{"compound": "Ag3Cu", "space_group": "P4/nmm", "system": "(100) surface, 4.3 Å film", "method": "HSE06 hybrid DFT", "N(E) within ~0.2 eV of EF [states/eV per atom]": 0.254}
{"compound": "Al5Co4Ir(100) slab", "space_group": "Cmmm, No. 65", "system": "thickness t = 8.1 Å", "method": "HISS", "N(E) within ~0.2 eV of EF [states/eV per atom]": 0.206}
{"compound": "V5Se4(110) slab", "space_group": "I4/m, No. 87", "system": "thickness t = 13.0 Å", "method": "HSE06 hybrid DFT", "N(E) within ~0.2 eV of EF [states/eV per atom]": 0.386}
{"compound": "TiZnBi", "system": "(001) film, about 14 Å thick ({001} on the underlying tetragonal axes)", "method": "HSE03+SOC", "N(E) within ~0.2 eV of EF [states/eV per atom]": 0.475}
{"compound": "Zn5Cu4Pd", "system": "(110) film, slab thickness of about 8 Å", "method": "GGA-PBEsol", "remark": "doubtful", "N(E) within ~0.2 eV of EF [states/eV per atom]": 0.412}
{"compound": "MgHfZrZn", "space_group": "P4mm", "system": "(110) surface, 4.4 Å film", "method": "BLYP", "N(E) within ~0.2 eV of EF [states/eV per atom]": 0.997}
{"compound": "Zn2Ni2NbTi(10-10) slab", "space_group": "P-3m1, No. 164", "system": "thickness t = 14.7 Å", "method": "GGA-PBEsol", "N(E) within ~0.2 eV of EF [states/eV per atom]": 0.750}
{"compound": "SrSb2(110) slab", "space_group": "P21/m, No. 11", "system": "thickness t = 12.7 Å", "method": "HSE06 hybrid DFT", "N(E) within ~0.2 eV of EF [states/eV per atom]": 0.359}
{"compound": "Mg2Y3Au3In", "space_group": "Amm2", "system": "(010) surface, 13.0 Å film", "method": "GGA-PBEsol", "N(E) within ~0.2 eV of EF [states/eV per atom]": 0.860}
{"compound": "CaIrNiP2", "space_group": "I-4m2", "system": "(100) surface, 7.9 Å film", "method": "GGA-PBEsol", "N(E) within ~0.2 eV of EF [states/eV per atom]": 0.437}
{"compound": "Sn4AuPd2(110) slab", "space_group": "C2/m, No. 12", "system": "thickness t = 7.5 Å", "method": "r2SCAN meta-GGA", "remark": "doubtful", "N(E) within ~0.2 eV of EF [states/eV per atom]": 0.480}
{"compound": "CoLa2Si(11-20) slab", "space_group": "R3m, No. 160", "system": "thickness t = 4.0 Å", "method": "GGA-PBEsol", "N(E) within ~0.2 eV of EF [states/eV per atom]": 0.929}